According to r²SCAN+SOC, the $\mathrm{Al_{Zn}}$ defect (site 4 of 7) in Zn$_{7}$S$_{4}$Se$_{3}$ (Cm, No. 8) (1-in-14 replacement) (remark: doubtful: the cell, or its vacuum, may be too small for this result) has a substitution energy of 1.39 eV.